Within r²SCAN, a suspended (111)-oriented film, 1.14 nm in thickness, of tantalum nitride [Fm-3m] (9-atomic-layer slab, Ta termination on both surfaces, 300 K, current ∥ [10-1], atomic-sphere projection) is found to have a fraction of the ballistic conductance carried by layer 1 from the top (Ta) of 16.3 %, a fraction of the ballistic conductance carried by layer 2 from the top (N) of 4.4 %, a fraction of the ballistic conductance carried by layer 3 from the top (Ta) of 15.8 %, a fraction of the ballistic conductance carried by layer 4 from the top (N) of 3.3 % and a fraction of the ballistic conductance carried by layer 5 from the top (Ta) of 20.4 %. A free-standing 0.74 nm thick (10-11) film of VSi2 [P6222] (16 atomic layers, both faces Si-terminated and cut 0.60 Å above the next Si layer, 300 K, current along [1-210], by projection on atomic spheres) was studied in r²SCAN (remark: magnetic here, unlike the bulk, perhaps spuriously; functionals differ widely on its moments), where its proportion of the total ballistic conductance G_bal on the V and Si atoms of plane 13 from the top equals 13.3 %, its fraction of the ballistic conductance carried by layer 14 from the top (Si) equals 2.0 %, its fraction of the ballistic conductance carried by layer 15 from the top (Si) equals 2.3 % and its fraction of the ballistic conductance carried by layer 16 from the top (Si) equals 1.5 %. Within r²SCAN, a free-standing 0.8 nm thick (100) film of CuAl2 [I4/mcm] (8 atomic layers, both faces Al-terminated and cut 1.09 Å above the next Al layer, 300 K, current along [001], by projection on atomic spheres) is found to have a fraction of the ballistic conductance carried by layer 7 from the top (Al) of 10.3 % and a fraction of the ballistic conductance carried by layer 8 from the top (Al) of 8.1 %. A free-standing 3.94 nm thick (0001) film of Ti [P63/mmc] (17 atomic layers, 300 K, current along [11-20], by projection on atomic spheres) was studied in r²SCAN (remark: magnetic here, unlike the bulk, perhaps spuriously; functionals differ widely on its moments), where its relative contribution of atomic layer 13 from the top to the ballistic conductance equals 6.2 %, its relative contribution of atomic layer 14 from the top to the ballistic conductance equals 5.6 %, its relative contribution of atomic layer 15 from the top to the ballistic conductance equals 5.9 %, its relative contribution of atomic layer 16 from the top to the ballistic conductance equals 5.4 % and its relative contribution of atomic layer 17 from the top to the ballistic conductance equals 5.5 %.